Computed values

When the reaction Ru(acac)(CO)2* → Ru(acac)(CO)* + CO* on Ru(0001) (acac: acetylacetonate) is calculated with r2SCAN+rVV10//rev-vdW-DF2 (remark: the same calculation in rev-vdW-DF2 missed its lab check), the forward barrier Ea,fwd, referenced to the adsorbed reactant is 0.37 eV.